{"formula": "NiRuS4", "sg": "P21/c", "xc": "r²SCAN", "nearest neighbours (S–S) [Å]": 2.09, "nearest neighbours (Ru–S) [Å]": 2.36, "nearest neighbours (Ni–S) [Å]": 2.39}
{"formula": "Zr₂VCo₂", "sg": "Immm, no. 71", "xc": "r²SCAN", "nearest neighbours (V–Co) [Å]": 2.28, "nearest neighbours (Zr–Co) [Å]": 2.77}
{"formula": "La₂Rh₂Cu", "sg": "C2/c, no. 15", "xc": "r²SCAN", "nearest neighbours (Rh–Cu) [Å]": 2.59, "nearest neighbours (La–Rh) [Å]": 2.86}
{"formula": "Sr₃Mg₃Ag₈", "sg": "Immm, no. 71", "xc": "r²SCAN", "nearest neighbours (Mg–Ag) [Å]": 2.78, "nearest neighbours (Sr–Ag) [Å]": 3.28}
{"formula": "Mn₂RuIr₆", "sg": "P1̄, no. 2", "xc": "r²SCAN", "nearest neighbours (Ir–Ir) [Å]": 2.66, "nearest neighbours (Mn–Ir) [Å]": 2.67, "nearest neighbours (Mn–Ru) [Å]": 2.67}
{"formula": "TaGeSb", "sg": "P4/nmm, no. 129", "xc": "r²SCAN", "nearest neighbours (Ge–Ge) [Å]": 2.65, "nearest neighbours (Ta–Ge) [Å]": 2.74, "nearest neighbours (Ta–Sb) [Å]": 2.88}
{"formula": "Sr₂Ge₂Sb", "sg": "P4/mbm, no. 127", "xc": "r2SCAN+rVV10", "nearest neighbours (Ge–Ge) [Å]": 2.51, "nearest neighbours (Ge–Sb) [Å]": 3.11, "nearest neighbours (Sr–Ge) [Å]": 3.22}
{"formula": "ordered Ba₀.₂Sr₀.₂Ca₀.₆", "sg": "Cmcm, no. 63", "xc": "r²SCAN", "nearest neighbours (Ba–Ca) [Å]": 3.94, "nearest neighbours (Ca–Ca) [Å]": 3.95, "nearest neighbours (Sr–Ca) [Å]": 4.00}
{"formula": "Cs₂HfI₆", "sg": "Fm3̄m, no. 225", "xc": "r2SCAN+rVV10", "nearest neighbours (Hf–I) [Å]": 2.84, "nearest neighbours (Cs–I) [Å]": 4.09}
{"formula": "La3Au4Ge2", "sg": "C2/m", "xc": "r²SCAN", "nearest neighbours (Au–Ge) [Å]": 2.59, "nearest neighbours (La–Au) [Å]": 3.24, "nearest neighbours (La–Ge) [Å]": 3.26}
{"formula": "AgBiVO₅", "sg": "P1̄, no. 2", "xc": "r²SCAN", "nearest neighbours (V–O) [Å]": 1.65, "nearest neighbours (Ag–O) [Å]": 2.10, "nearest neighbours (Bi–O) [Å]": 2.12}
{"formula": "FeRhPt₂", "sg": "P4/mmm, no. 123", "xc": "r²SCAN", "nearest neighbours (Fe–Pt) [Å]": 2.68, "nearest neighbours (Rh–Rh) [Å]": 2.71}